Calculated properties

We ran DFT-r2SCAN on migration of the In interstitial in bixbyite Y2O3 (q=+1) and found that its three-dimensional migration energy is 1.04 eV.
When Sn migration by the interstitial mechanism in AlN (wurtzite, charge 0) is calculated with RPA+ on r2SCAN's orbitals (remark: r2SCAN's barrier changed by +0.33 eV from the smaller supercell to the larger, so it may not be converged in the cell's size; this method missed its lab check), the (0 0 1) in-plane migration barrier is 1.42 eV.
When vacancy-mediated Sn diffusion on the Si sublattice in Si (q=0) is calculated with RPA+ on HSE06's orbitals (remark: In r2SCAN, at the lowest form, the triplet lies only +0.04 eV from the closed shell before it relaxes, and it has a path only in the smaller cell; The program warned of gap_may_close; this method missed its lab check), the three-dimensional diffusion barrier is 1.58 eV.
When migration of the K interstitial in AlAs (q=+1) is calculated with RPA+ on r2SCAN's orbitals, the three-dimensional diffusion barrier is 1.33 eV.
We ran CCSD(T) embedded in RPA+ on migration of the Li interstitial in monoclinic ZrO2 (q=+1) (remark: this method missed its lab check) and found that its (1 0 0) in-plane migration barrier is 1.17 eV.
When Mn migration by the interstitial mechanism in Ge (diamond-cubic, charge +2, unpaired electrons: 5) is calculated with RPA+ on HSE06's orbitals (remark: The program warned of gap_may_close), the three-dimensional diffusion barrier is 0.59 eV.
When migration of the Co interstitial in zinc-blende BN (q=0, unpaired electrons: 1) is calculated with DFT-r2SCAN (remark: this method missed its lab check), the three-dimensional diffusion barrier is 0.86 eV.
We ran RPA+ on HSE06's orbitals on migration of the H interstitial in ZnSe (q=-1) (remark: this method missed its lab check) and found that its three-dimensional diffusion barrier is 1.08 eV.
When migration of the Al interstitial in β-Ga2O3 (q=+3) is calculated with DFT-r2SCAN, the energy barrier for migration along [0 0 1] is 0.75 eV and the 3D migration energy Em (upper bound) is 1.31 eV.
When migration of the Ca interstitial in θ-Al2O3 (q=+2) is calculated with DFT-HSE06, the energy barrier for migration along [0 1 0] is 0.81 eV.
We ran DFT-r2SCAN on migration of the In interstitial in α-quartz GeO2 (q=+1) (remark: The lowest form's or the saddle's largest moves, in the smaller cell and then in HSE06, add up to over 0.8 Å, so HSE06's value is less sure) and found that its energy barrier for migration along [0 0 1] is 0.59 eV and its 3D migration energy Em (upper bound) is 1.72 eV.
We ran r2SCAN on a learned potential's paths on Na vacancy (V_Na) diffusion in monoclinic Na2SeO3 in P2_1/c (ion charge: 1, path: the easiest) and found that its migration barrier is 0.47 eV.
When migration of the B interstitial in ordered zinc-blende In0.5Ga0.5As (q=+1) is calculated with DFT-r2SCAN, the energy barrier for migration within the (0 0 1) plane is 1.01 eV and the 3D migration energy Em (upper bound) is 1.48 eV.
When migration of the Al interstitial in zircon-type HfSiO4 (q=+1) is calculated with RPA+ on HSE06's orbitals (remark: this method missed its lab check), the three-dimensional diffusion barrier is 1.94 eV.
We ran r2SCAN on a learned potential's paths on O vacancy (V_O) diffusion in tetragonal BiLa2O2 in I4/mmm (path: the easiest) and found that its migration barrier is 0.93 eV.
When migration of the Mn interstitial in rhombohedral TaLiO3 (q=+2, unpaired electrons: 5) is calculated with DFT-r2SCAN, the three-dimensional migration energy is 2.41 eV.
We ran DFT-r2SCAN on vacancy-mediated Te diffusion on the As sublattice in GaAs (q=+2) (remark: The guest and the vacancy have formal charges of one sign, so they may repel, and be kept together only by the definition; The lowest form's or the saddle's largest moves, in the smaller cell and then in HSE06, add up to over 0.8 Å, so HSE06's value is less sure; this method missed its lab check) and found that its three-dimensional diffusion barrier is 2.77 eV.
We ran r2SCAN on a learned potential's paths on migration of the Sn interstitial in cubic SnBa2 in Fm-3m (path: the easiest) and found that its migration barrier is 0.75 eV.
When migration of the Al interstitial in ordered ferroelectric Hf0.5Zr0.5O2 (q=+3) is calculated with DFT-HSE06 (remark: this method missed its lab check), the migration energy barrier in the [1 0 0] direction is 2.35 eV.
When vacancy-mediated La diffusion on the B sublattice in zinc-blende BAs (q=-3) is calculated with DFT-r2SCAN, the three-dimensional migration energy is 3.19 eV.
When migration of the Ru interstitial in 4H-SiC (q=+2) is calculated with RPA+ on HSE06's orbitals (remark: this method missed its lab check), the (0 0 1) in-plane migration barrier is 3.44 eV.
When migration of the H interstitial in tetragonal TiSrO3 (q=+1) is calculated with CCSD(T) embedded in RPA+ (remark: this method missed its lab check), the three-dimensional diffusion barrier is 0.43 eV.
We ran DFT-r2SCAN on vacancy-mediated N diffusion on the O sublattice in rutile TiO2 (q=+1) (remark: The test that the top is a first-order saddle didn't settle) and found that its three-dimensional migration energy is 1.37 eV and its energy of the highest saddle point for an impurity jump is 1.30 eV.
When migration of the Al interstitial in polar orthorhombic HfO2 (q=+1) is calculated with CCSD(T) embedded in RPA+ (remark: The region's orbitals weren't clearly set apart from the rest in both structures, so the two regions may not be alike; this method missed its lab check), the migration energy barrier in the [0 0 1] direction is 2.13 eV.